[r2SCAN ΔSCF on r2SCAN+rVV10 geometries] clean (100) surface of TiN, C atom (bonded to 2 H and 2 C; one of 2 alike) of intact adsorbed BuNH2, 0.86 nm⁻² coverage (remark: its lab check passed, but had no case like this; the hole is probably overscreened in this small cell): Fermi-referenced C 1s XPS binding energy calibrated to a single measured peak = 286.55 eV
[RPBE//rev-vdW-DF2] the reaction SiHCl3* → SiCl3* + H* on Si-terminated Mo3Si(110) (remark: the saddle is mainly another motion than the bond's breaking; the reactant is unbound in this method, so this means little): activation energy (Ea) relative to the adsorbed reactant state = 0.09 eV
[rev-vdW-DF2] AlCl2I(ads) → AlCl2(ads) + I(ads) on Al-terminated θ-phase CuAl2(001) (remark: this method missed its lab check): activation energy (Ea) relative to the adsorbed reactant state = 0.29 eV, TS energy vs. gas-phase reactant = -1.70 eV
[HSE06] a Si vacancy near the interface of pseudomorphic Si0.75Ge0.25 on Si(001), 7.6 Å into the Si0.75Ge0.25 from interface 1, at a site bonded to 1 Ge + 3 Si (remark: one site in one model; shallow levels aren't counted): equilibrium charge state with EF = E_VBM of Si0.75Ge0.25 = 0.00 e, charge state with the lowest formation energy for EF at the CBM of Si0.75Ge0.25 = -2 e
[LDA] Ge-doped polar orthorhombic (Pca2_1) ZrO2 with Ge on 6.25% of cation sites, the dopants filling adjacent cation planes normal to the polar phase's c axis in turn, variable-cell relaxation to zero stress, Zr30Ge2O64 supercell (remark: not checked against measurements): computed energy gap (counting any defect levels) = 3.7 eV
[PBEsol ΔSCF on r2SCAN+rVV10 geometries] a-HfO2 (6.7 OH/nm²), C atom (bonded to 3 H and C; the higher in binding energy of 2 such) of intact adsorbed iPrOH, 0.84 nm⁻² coverage (remark: its lab check passed, but had no case like this; one small patch, and a learned potential made the glass): EB(C 1s) (adsorbate-free surface E_vac = 0, calibrated to one experimental line) = 289.81 eV
[ωB97M-V/SMD//B3LYP-D4 with 12 explicit outer waters] displacement of 2 H2O from aqueous [In(H2O)6]³⁺ by one C2H8N2 to form [In(C2H8N2)(H2O)4]³⁺, ligand, in any protonation state: ethylenediamine (remark: this method missed its lab check; the method's mean absolute error on like measurements is 1.8 log units; a structure keeps a stray imaginary mode): log₁₀ K_bind (25 °C) = 12.8, ΔrG⦵(25 °C) = -73.0 kJ/mol
[DD-RSH-CAM] 2H-MoSe2, Br at the Se position (remark: this method missed its lab check on levels): zero-phonon line (ZPL) for hole capture at q = 0 = 0.89 eV, reorganization energy for hole capture by the q = 0 defect = 0.17 eV, mean phonon energy of the q → q + 1 hole-capture transition with q = 0 = 26 meV, Huang–Rhys factor S (lower bound, hole capture, q = 0) = 6.5, ΔEb (classical, nonradiative hole capture, q = 0) = 0.77 eV, Eem (radiative h⁺ capture, initial charge 0) = 0.72 eV
[HSE06//r2SCAN+rVV10] Si(100) slab with Br surface coverage of 10.2 atoms per square nanometre, built from the bare p(2×2) surface with buckled dimers, removal of one surface atom as SiBr3(g), A = 1.18 nm² per surface cell (remark: not checked against measurements; a rebuilt layer, which a real surface needn't reach; an upper bound): lowest removal energy found among the sites, with any ligands supplied by the surface = 1.84 eV
[ωB97X-D3(BJ)] gas-phase silylation reaction RuCl4 + SiH4 → Ru(SiH3)Cl3 + HCl: d(H–Cl) of the new bond in the second product = 1.28 angstrom, H–Cl Mayer bond order in the second product (new bond) = 0.99
[r²SCAN] threefold-coordinated Ga atom with one dangling bond and three N neighbours, near the interface between SiO2 and the polar faces of GaN, 0.7 Å into the GaN from interface 1, the Ga face, (0001), of GaN against SiO2, total charge 0, reaction: Ga-H + H2O → Ga-OH + H2 (remark: one path at one site in one model; an end point may not be fully relaxed; the path dips below its end; not checked against measurements): EFS relative to isolated neutral passivated site + H2O(g) = 0.38 eV
[r²SCAN] HfZrO4 in Pc, oxygen–hafnium divacancy, polar orthorhombic, layer-by-layer Hf/Zr ordering on (001), defect charge -2, O site (nearest neighbors: 2 Hf at 2.04–2.13 Å, 1 Zr at 2.17 Å) (remark: such values missed their lab check, which had only other elements; the frozen core may make Hf's shifts 10 to 20% too large): initial-state Hf 4f BE shift vs. pristine bulk (one atom, 3.1 Å from defect center) = -0.18 eV
[LAK with a full core hole on r2SCAN geometries] a-InZnO (In:Zn = 1:3), O atom (neighbours Zn at 1.92 Å (which has 4 O), In at 2.23 Å (6 O), In at 2.24 Å (5 O), In at 2.38 Å (6 O)), pristine structure from quench run 2, 1 eV line broadening, absolute energy scale set by the measured peak of ZnO (remark: not checked against measurements; a learned potential made the glass): absolute height of the 1st of 2 peaks in the oxygen K-edge absorption spectrum = 1.08 Mb, O K-edge absorption cross section at the 2nd of 2 peaks = 0.78 Mb
[transition-state theory on optB88-vdW//r2SCAN+rVV10] a-Al2O3 (7.2 OH/nm²), reaction O-H* + Ru(EtCp)2 → O-Ru(EtCp)* + EtCpH (Ru(EtCp)2 = bis(ethylcyclopentadienyl)ruthenium) at a full inhibitor layer of (dimethylamino)trimethylsilane (bound by SiMe3(NMe2) + H* → SiC3H9* + C2H7N; 2.7 per nm²), A = 1.11 nm², P = 10 Pa (remark: not checked against measurements; a higher saddle may lie on the way; from a constrained structure, not a true saddle; one patch of a glass that a learned potential made; the slab has a lower form; with estimated vibrations): log10 of the net rate per site in s⁻¹ at 150 °C, ignoring competing reactions = -32.0, log10 of the net rate per site in s⁻¹ at 250 °C, ignoring competing reactions = -26.3, log10 of the net rate per site in s⁻¹ at 350 °C, ignoring competing reactions = -22.5
[r2SCAN ΔSCF] amorphous In-Zn oxide (In:Zn = 2:1), O atom (neighbours In at 2.13 Å (which has 6 O), In at 2.16 Å (4 O), In at 2.20 Å (5 O), In at 2.57 Å (6 O); 2.88 Å from the defect) at an O vacancy holding one H (charge -1; as H on metal; the missing O was bonded to 3 In; nearest metals In at 2.0 Å, In at 2.0 Å, In at 2.2 Å, In at 3.3 Å and In at 3.8 Å) (remark: not checked against measurements; a learned potential made the glass; the structure isn't a minimum in HSE06; it may ionize in a larger cell; metals trap two of the electrons, and in HSE06 such forms are almost never as stable as charge +1; includes a lasting rearrangement of the glass; without the cell's charged background, about 0.2 eV higher per unit of positive charge): O 1s BE shift vs. mean O BE of the defect-free film = 0.00 eV
[r2SCAN ΔSCF on r2SCAN+rVV10 geometries] Si-terminated bare CoSi2(111) surface (outermost trilayer Si-Co-Si), N atom (bonded to 2 H, and to Si and Co of the surface) of intact adsorbed NH2, 0.91 nm⁻² coverage (remark: its lab check passed, but had no case like this): Fermi-referenced N 1s XPS binding energy calibrated to a single measured peak = 398.71 eV
[rev-vdW-DF2] Al(CH3CH(CH3)O)(C2H5) adspecies on the Al-terminated (110) surface of Al3Ti (remark: this method missed its lab check): E_form using solid Al and CH4, H2O and H2 gases as references = 0.92 eV
[HSE06] Ge-I, pair made of an interstitial H atom and a substitutional C atom, overall spin moment 1 μB when the defect charge is 0, 0 μB when it is -1, metastable arrangement when it is -1: (0/−) acceptor level above the valence band = 0.59 eV, (0/−) acceptor level below the conduction band = 0.20 eV
[r²SCAN] wurtzite BeO, Cu at the Be position: copper Bader net charge at a total defect charge of +1 = 1.38 e, copper Bader net charge at a total defect charge of 0 = 1.17 e, copper Bader net charge at a total defect charge of -1 = 0.66 e, copper Bader net charge at a total defect charge of -3 = -0.68 e
[RPBE//r2SCAN+rVV10] fivefold site of GaF3(01-12), ligand transfer F* + AlCl(CH3)2 → Cl* + AlF(CH3)2, which hands Cl to a top Ga atom (originally bonded to 5 F), A = 2.01 nm² per surface cell (remark: not checked against measurements; the ligand ends on another atom): overall reaction energy, separated reactants to separated products = -0.33 eV
[LAK on r2SCAN geometries] amorphous oxide with a metal composition of In:Ga:Zn = 3:1:1, O atom (bonded to 1 In, 1 Ga and 2 Zn; 3.40 Å from the defect) at an O vacancy holding one H (charge +1; as H on metal; the missing O was bonded to 2 In and 1 Zn; nearest metals In at 1.8 Å, Zn at 1.9 Å, In at 2.1 Å, In at 3.3 Å and Zn at 3.4 Å) (remark: such values missed their lab check; a learned potential made the glass; includes a lasting rearrangement of the glass): ¹⁷O quadrupolar coupling constant C_Q = 0.78 MHz
[LAK on r2SCAN geometries] Si3Ge (P-4m2) with P on 0.694% of the Si sites (2.5×10²⁰ cm⁻³), ordered alloy, periodic array of neutral dopants, site beside 4 Si, at the undoped r2SCAN lattice, site symmetry -42m, no spin-orbit coupling (remark: the same calculation in HSE06 missed its lab check; another form is close in energy, and other methods may prefer it): optical effective mass m*_opt from rigidly filling the undoped host's conduction band with as many electrons = 0.450 mₑ, unscreened plasma energy Ep for an equal density of conduction electrons in the frozen band structure of the undoped crystal = 0.877 eV
[r2SCAN on HSE06 geometries] α-quartz SiO2 in P3221, pair made of an interstitial F atom and Al at the Si position, charge -1, spin 1/2, about C1 symmetry, nucleus: F with 1 Si at 1.75 Å and 1 O at 1.99 Å, part of the defect, 1.99 Å from the atom with the most spin (remark: in a test radical the isotropic part was over 25% off the all-electron value): ¹⁹F isotropic hfc constant = 368 MHz, axial component b of the fluorine-19 hyperfine interaction (A∥ = a_iso + 2b) = 504 MHz
[PBEsol + Landauer transport] the rock-salt TiC(001) / hcp Ru(0001) junction, listed from the bottom up, matched at 10:15 surface cells, strained by up to 1.3%, each crystal's close-packed rows turned from the last one's by 4° (remark: the same calculation in r2SCAN missed its lab check on sharp joins of pure metals; an idealized interface): RA product = 5.31 fΩ m², ⟨R⟩ for electrons incident from the bottom TiC = 54.5 %, average reflection probability R for electrons incident from the upper Ru side = 91.8 %, Landauer conductance per unit cross-sectional area = 0.1378 ×10¹⁵ S/m²
[r2SCAN-D4//ωB97X-D3(BJ)] gas-phase silylation reaction InCl3 + SiH2Cl2 → In(SiHCl2)Cl2 + HCl (remark: not checked against measurements): activation enthalpy at 298 K relative to the separated reactants on the singlet surface = 127.7 kJ/mol
[r2SCAN-D4/SMD//B3LYP-D4] the aqueous reaction H3PO4 + B(OH)2(NHSiH3) → SiH3(NH2) + P(O)(OH)2(OB(OH)2), undissociated molecules at 1 mol/L in pure water, no explicit solvent (remark: checked against only a few measurements): free-energy change ΔG from reactants to products at 25 °C = -9.9 kJ/mol
[r2SCAN with semicore states] amorphous In-Ga-Zn oxide (In:Ga:Zn = 1:3:2), Ga atom (bonded to 5 O at 1.87 to 2.00 Å) (the higher in coupling of 2 such), defect-free, quenched sample 7 (remark: such values missed their lab check; a learned potential made the glass): ⁷¹Ga NMR quadrupolar coupling parameter C_Q = -8.0 MHz
[CCSD(T)//ωB97X-D3(BJ)] bond scission in a free MnH(CO) molecule to form MnH and CO (remark: not checked against measurements; spin-contaminated; a ground state's spin is unsure): D_0 = 0.49 eV
[optB88-vdW//rev-vdW-DF2] fragmentation of surface-bound Ru(acac)(CO)2 into Ru(CO)2 and acac adsorbates on ruthenium (10-11), acac: acetylacetonate (remark: this method puts whole depositions too far uphill): ΔE of reaction with adsorbates at infinite separation = -0.29 eV
[rev-vdW-DF2] reaction Mo(PhMe)2(g) + 7 HCHO(g) → Mo(s) + 7 C2H2(g) + 7 CO(g) + 8 H2(g) (remark: this method missed its lab check, putting depositions too far uphill): ΔE_elec of reaction = 19.31 eV, ΔrG at 200 °C, pi = 1 bar for every gas = 7.49 eV, ΔrG at 300 °C, pi = 1 bar for every gas = 5.46 eV, ΔrG at 400 °C, pi = 1 bar for every gas = 3.40 eV
[rev-vdW-DF2] the reaction NH3* + I* → NH2* + HI* on Si-terminated hexagonal MoSi2(10-11) (remark: not checked against measurements; the surface itself rearranges): ΔE of reaction with adsorbates at infinite separation = 0.95 eV
[optB88-vdW//r2SCAN+rVV10] a-Si3N4 with 4.3 NH2/nm² and 4.3 NH/nm², reaction RuO4 → RuO4* (in which the surface's Si-N bond parts) at a full inhibitor layer of HCOOH (bound by HCOOH + NH2* → CHO2* + NH3; 4.3 per nm²), slab cell with a surface area of 1.16 nm² (remark: not checked against measurements; from a constrained structure, not a true saddle; its edge-sharing tetrahedra may be unusually reactive; one patch of a glass that a learned potential made; other bonds change too; the slab has a lower form): apparent barrier (transition state vs. separated reactants) = 3.10 eV, activation energy Ea referenced to the adsorbed state = 3.70 eV, shift of the transition-state energy by the inhibitor, inhibited less uninhibited surface, each at its best site = 2.91 eV